Simulation summary

We ran rev-vdW-DF2 on WO$_2$I$_2$ (I4/mmm) and found that its ΔE vs. competing phases is -42 meV/atom and its Fermi-level density of states is 0.21 per eV per atom.
We ran DFT-r2SCAN on Mg$_2$NiBeSi$_2$ (Pmn2$_1$) and found that its ΔE vs. competing phases is 106 meV/atom and its Fermi-level density of states is 0.35 per eV per atom.
We ran HSE06+D3 on GaAl$_3$As$_4$ (P3m1) and found that its ΔE vs. competing phases is 10 meV/atom.
We ran DFT-PBE on LaCu (Pm$\bar{3}$m) and found that its ΔE vs. competing phases is 50 meV/atom.